First-principles data

At the r2SCAN meta-GGA level, KScZr2O6 (#25) (remark: doubtful) shows a harmonic average of the effective mass of holes over crystal directions of 2.417 m_0.
According to GGA-PBEsol, cubic LaAlO3 (Pm-3m) (+1.6% biaxial strain in the (001) plane, other dimensions held) (remark: doubtful) has a harmonic average of the effective mass of holes over crystal directions of 0.898 m_0.
At the DFT-LDA level, ZrSn2GeSi2N8 (#6) ([001] axis strained uniaxially by -3%) (remark: doubtful) shows a harmonic average of the effective mass of holes over crystal directions of 1.885 m_0.
At the DFT-LDA level, InGa3Se3S (#156) (-2.4% equibiaxial strain in (0001)) shows a harmonic average of the effective mass of holes over crystal directions of 0.256 m_0.
According to MS2, T1-phase sodium niobate (-4.5% equibiaxial strain in (001)) has a harmonic average of the effective mass of holes over crystal directions of 2.368 m_0.
According to GGA-PBEsol, CsGaTe2 (C2/c) (-3% biaxial strain in the (010) plane, other dimensions held) (remark: doubtful) has a harmonic average of the effective mass of holes over crystal directions of 0.660 m_0.
According to GGA-PBE, ScGaZnO4 (#160) (remark: doubtful) has a harmonic average of the effective mass of holes over crystal directions of 1.274 m_0.
At the DFT-LDA level, SiGe (#25) (+1.5% equibiaxial strain in (001)) (remark: doubtful: the gap is so narrow that the bands may be inverted) shows a harmonic average of the effective mass of holes over crystal directions of 0.231 m_0.
At the GGA-PBEsol level, hafnium oxide (HfO2) (#137) (-0.5% equibiaxial strain in (001)) (remark: doubtful) shows a harmonic average of the effective mass of holes over crystal directions of 1.226 m_0.
According to AM05, thortveitite-type indium disilicate (remark: doubtful) has a harmonic average of the effective mass of holes over crystal directions of 2.091 m_0.
At the optB88-vdW level, W3MoS2Se6 (#6) ([010] axis strained uniaxially by +1.5%) shows a harmonic average of the effective mass of holes over crystal directions of 0.858 m_0, a total energy per atom referenced to zero strain of 2.482 meV/atom and a σ_uniaxial (tensile > 0) of 2.522 GPa.
At the r2SCAN meta-GGA level, Sc3In2N5 (#139) ([001] axis strained uniaxially by +2.25%) shows a harmonic average of the effective mass of holes over crystal directions of 0.523 m_0.
At the PBE+D3 level, K5NaSe3 (#189) shows a harmonic average of the effective mass of holes over crystal directions of 1.229 m_0.
At the GGA-PBE level, CdB2ZrO6 (#148) shows a harmonic average of the effective mass of holes over crystal directions of 1.242 m_0.
According to GGA-PBEsol, PbF2 (P212121) (+2.25% shear strain between [100] and [010]) (remark: doubtful) has a harmonic average of the effective mass of holes over crystal directions of 2.915 m_0.
According to GGA-PBEsol, In4Al2P3As3 (Pmm2) has a harmonic average of the effective mass of holes over crystal directions of 0.130 m_0, an isotropic shear modulus μ (Hill approximation) of 32.93 GPa and a VRH-averaged elastic modulus E of 84.83 GPa.